{"formula": "aluminium arsenide", "sg": "F-43m", "case": "(111) extrinsic stacking fault, periodic images 52 Å apart", "xc": "DFT (r2SCAN)", "remark": "not checked against measurements; a shift away from the gap comes only from the repetition", "calculated band-gap shrinkage [eV]": -0.009, "ΔE_VBM (E_VBM minus that of the perfect crystal) [eV]": 0.020, "conduction-band-edge shift with respect to the defect-free crystal, ΔE_CBM [eV]": 0.029}
{"formula": "amorphous Al2O3 with 7.2 OH/nm²", "case": "bis(ethylbenzene)molybdenum adsorbed on a full inhibitor layer of bis(dimethylamino)dimethylsilane (bound by SiMe2(NMe2)2 + H* → SiC4H12N* + C2H7N; 1.8 per nm²), less one molecule per cell,, supercell area 1.11 nm², p_gas = 10 Pa", "xc": "transition-state theory on r²SCAN+rVV10", "remark": "not checked against measurements; crowded by its periodic images; one patch of a glass that a learned potential made; the slab has a lower form; with estimated vibrations", "log10 of the equilibrium fractional coverage by the intact molecule at 250 °C, ignoring reactions": -2.5}
{"formula": "an extra H atom in amorphous Ni50Zr50", "case": "in one cell, at the most stable site, with nearby atoms Zr 2.05, Zr 2.09, Zr 2.16, Zr 2.16 Å away", "xc": "DFT (r2SCAN)", "remark": "a learned potential made the glass", "QTAIM charge on H [e]": -0.77, "partial atomic volume Ω_H (rough estimate) [Å^3]": 0.4, "maximum host-atom displacement (Zr atom) [Å]": 0.09}
{"formula": "SiH3 adsorbed on the Ru(0001)(2×2)-O surface with O in hcp hollows at 1/4 ML", "case": "coverage 0.99 × 10¹⁴ cm⁻², molecular state", "xc": "rev-vdW-DF2", "remark": "not checked against measurements; at best metastable, as a reacted form is lower in r2SCAN+rVV10", "electronic adsorption energy ΔE_ads, exothermic negative [eV]": -3.09}
{"formula": "*SiBr2(CH3)2 → *SiBr(CH3)2 + *Br over Mo(110)", "xc": "RPBE//rev-vdW-DF2", "remark": "not checked against measurements", "reaction energy at infinite separation of the adsorbed species [eV]": 0.18}
{"formula": "bare (101)-oriented anatase TiO2 substrate", "case": "ordered monolayer of the thiol C11H24OS (R-SH → RS* + H*, R = 11-hydroxyundecyl, H* on a surface anion), surface density 5.17 molecules per nm², 2 in each cell", "xc": "rev-vdW-DF2", "remark": "not checked against measurements; protons moved, so the layer isn't quite the equation's product", "monolayer formation energy per molecule from the uncoated substrate and the vapor (negative values favorable) [eV]": -1.72, "grafting energy per unit area from the vapour onto the ungrafted surface (negative = favourable) [eV/nm²]": -8.9}
{"formula": "hydrogenated amorphous silicon carbonitride (SiCN:H) with 39% H (modelled as Si36N22C28H54)", "case": "reaction Si-N + H2O → Si-OH + H-N of one molecule with one Si-N bond, at one 1.72 Å bond picked as typical, with the attacked Si bonded to 3 N and 1 C, and the leaving N to 1 H and 2 Si at angles of 118° and 128° to the bond", "xc": "PBE0-D3(BJ) on r²SCAN+rVV10 geometries", "remark": "the same calculation in r2SCAN+rVV10 missed its lab check on reaction energies; the glass is a bond-switching model", "E(product) − E(empty glass) − E(free molecule) [eV]": 0.55}
{"formula": "hydroxylated β-Ga2O3(010), with 5.8 terminal OH and 5.8 bridging OH per nm²", "case": "Mo atom (in ClMoO2; bonded to 2 O and Cl, and to 3 O of the surface) of the adsorbed product of the step O-H* + MoO2Cl2 → O-MoO2Cl* + HCl, coverage 0.73 per nm²", "xc": "PBEsol ΔSCF on r²SCAN+rVV10 geometries", "remark": "its lab check passed, but had no case like this; its calibration, in a metal, may not carry over; the product may have lower forms; less sure, as electrons probably drifted into a level that the hole pulls down; functionals disagree widely; less sure for a transition metal in a compound", "Mo 3d5/2 binding energy (referenced to the vacuum level of the adsorbate-free surface, calibrated to one measured line) [eV]": 237.25}
{"formula": "cubic diamond (carbon)", "case": "substitutional boron dopant (B_C), charge-neutral, 1 unpaired spin", "xc": "hybrid DFT (HSE06)", "remark": "its small supercell probably lowers the symmetry; rough, as its electronic state depends on the k-points; the force constants are rough", "smallest eigenvalue of the on-site force-constant matrix of B [eV/Å²]": 31.6, "on-site force constant of B along the intermediate principal axis [eV/Å²]": 39.1, "B self-force constant along the stiffest principal axis [eV/Å²]": 39.2}
{"formula": "gas-phase dissociation Te(iPr) → Te + iPr", "xc": "r²SCAN-D4//ωB97X-D3(BJ)", "remark": "not checked against measurements; a structure keeps a stray imaginary mode", "BDE at 0 K [eV]": 1.91}
{"formula": "atomic Pt adsorbed on Pt(111)", "xc": "RPBE//rev-vdW-DF2", "remark": "the same calculation in rev-vdW-DF2 missed its lab check", "formation energy relative to Pt(s) [eV]": 1.03}
{"formula": "step Ir(CH3C(O)CHC(CH2)O)* → Ir* + CH3C(O)CHC(CH2)O* on the Al/Ir-terminated IrAl(110) surface", "xc": "optB88-vdW//rev-vdW-DF2", "remark": "the same calculation in rev-vdW-DF2 missed its lab check; an earlier saddle may be higher; the saddle is mainly another motion than the bond's breaking", "forward barrier Ea,fwd, referenced to the adsorbed reactant [eV]": 1.26}